Compound  Case  Functional  Remark  IR intensity per cell with the field normal to the surface [km/mol]
amorphous SiO2 with 4.1 OH per nm²  band of the antisymmetric C-H stretch of CH3 bonded to C (mixed with the antisymmetric C-H stretch of CH3 bonded to N; 3 modes per cell) at the reacting site before the step (O)2Hf(NEtMe)2* + H2O → (O)2Hf(NEtMe)(OH)* + HNEtMe (earlier: Hf(NEtMe)4 binds at O-H and loses NEtMe as HNEtMe, then the grafted group loses NEtMe as HNEtMe to another O-H), 1.5 nm² cell  r²SCAN+rVV10  not checked against measurements; one small patch, and a learned potential made the glass  3.5